Computed values

We ran PET-OMat-S (machine-learned potential) on CsNaHgTe2 [I-4m2] and found that its enthalpy of formation is -0.74 eV per atom.
When rhombohedral Ge4S2SeTe [R3m] is calculated with DFT (r2SCAN) (remark: doubtful: it includes the strain energy of another functional's geometry), the enthalpy of formation is -0.08 eV per atom.
When monoclinic TaMoGe2Si2 [C2/m] is calculated with SOGGA, the enthalpy of formation is -0.46 eV per atom.
When HfIn3N4 [Pm-3m] is calculated with BLYP (remark: doubtful: it includes the strain energy of another functional's geometry), the enthalpy of formation is -0.10 eV per atom.
We ran DFT (r2SCAN) on PdPt5 [C2/m] and found that its enthalpy of formation is -0.02 eV per atom.
When orthorhombic Mg2Cd2S3Te [Cmmm] is calculated with MS-PBEl, the enthalpy of formation is -0.78 eV per atom.
We ran r2SCAN+rVV10 on triclinic CuPbAsO4 [P-1] and found that its enthalpy of formation is -1.26 eV per atom.
We ran PET-MAD-S 1.6 (machine-learned potential) on In3Al3As2Sb4 [P3m1] and found that its enthalpy of formation is -0.29 eV per atom.
We ran AM05 on orthorhombic Hg3Zn2Se5 (mercury zinc selenide) [Imm2] (remark: doubtful: it includes the strain energy of another functional's geometry) and found that its enthalpy of formation is -0.39 eV per atom.
We ran PET-OMat-S (machine-learned potential) on RbNaLi2Te2 [P4mm] and found that its enthalpy of formation is -1.02 eV per atom.
We ran WC on trigonal In5AlP4Bi2 [P3m1] (remark: doubtful: it includes the strain energy of another functional's geometry) and found that its enthalpy of formation is -0.07 eV per atom.
We ran PET-OMat-S (machine-learned potential) on tetragonal Zr-Ru-Cu compound ZrRuCu2 [P4/mmm] and found that its enthalpy of formation is -0.23 eV per atom.
When monoclinic Ba2CdAl2O6 (barium cadmium aluminum oxide) [C2/m] is calculated with DFT (r2SCAN), the enthalpy of formation is -2.58 eV per atom.
When BaLaZr2O6 [P4/mmm] is calculated with DFT-PBEsol, the enthalpy of formation is -3.28 eV per atom.
We ran r2SCAN+rVV10 on MoZr3STe7 [P3m1] and found that its enthalpy of formation is -0.88 eV per atom.
When tetragonal Pt-Cu-In compound Pt2CuIn [I4/mmm] is calculated with optB86b-vdW (remark: doubtful: it includes the strain energy of another functional's geometry), the enthalpy of formation is -0.37 eV per atom.
When tetragonal Ru-Rh-Co compound RuRh4Co5 [P4/mmm] is calculated with DFT-PBEsol (remark: doubtful: it relaxed to a cell whose proportions differ from the given one's by over 8%), the enthalpy of formation is 0.24 eV per atom.
We ran PET-OMat-S (machine-learned potential) on Al7P3As2Sb2 [R3m] and found that its enthalpy of formation is -0.39 eV per atom.
When rhombohedral MgZn2WO6 (magnesium zinc tungsten oxide) [R3] is calculated with RPA@r2SCAN (remark: doubtful: it includes the strain energy of another functional's geometry), the enthalpy of formation is -2.18 eV per atom.
When rhombohedral CoAlO3 (cobalt aluminum oxide) [R-3] is calculated with DFT-PBEsol, the enthalpy of formation is -2.03 eV per atom.
We ran DFT (LDA) on cubic Hg-Ga compound HgGa7 [Fm-3m] and found that its enthalpy of formation is 0.04 eV per atom.
We ran rev-vdW-DF2 on orthorhombic Ta4C3Si [Pmm2] (remark: doubtful: it includes the strain energy of another functional's geometry) and found that its enthalpy of formation is -0.09 eV per atom.
When tetragonal LaBi2O4I [P4/mmm] is calculated with DFT-PBEsol, the enthalpy of formation is -1.99 eV per atom.
We ran AM05 on hexagonal YCu3B2 (yttrium copper boride) [P6/mmm] (remark: doubtful: it includes the strain energy of another functional's geometry) and found that its enthalpy of formation is -0.01 eV per atom.
We ran hybrid DFT (HSE06) on tetragonal NbWO4 (niobium tungsten oxide) [P-42_1m] (remark: doubtful: it includes the strain energy of another functional's geometry) and found that its enthalpy of formation is -2.20 eV per atom.
When rhombohedral CdSiF6 [R-3] is calculated with r2SCAN+D3(BJ)-ATM, the enthalpy of formation is -3.10 eV per atom.
When hexagonal Cd-Cu compound CdCu [P-6m2] is calculated with PET-OMAD-S (machine-learned potential), the enthalpy of formation is 0.10 eV per atom.
When trigonal WVS3Se [P3m1] is calculated with DFT (LDA) (remark: doubtful: it includes the strain energy of another functional's geometry), the enthalpy of formation is -0.93 eV per atom.
We ran DFT-PBEsol on cubic CdZnAl4O8 (cadmium zinc aluminum oxide) [F-43m] and found that its enthalpy of formation is -2.59 eV per atom.
When tetragonal Cs4Na4PoTe3 [I4mm] is calculated with DFT (r2SCAN), the enthalpy of formation is -1.21 eV per atom.
We ran MS2 on tetragonal Ba2SrInC (barium strontium indium carbide) [P4/mmm] (remark: doubtful: it includes the strain energy of another functional's geometry) and found that its enthalpy of formation is 0.22 eV per atom.
We ran DFT-PBEsol on cubic Pt-Cu-Ga compound Pt2CuGa [Fm-3m] and found that its enthalpy of formation is -0.43 eV per atom.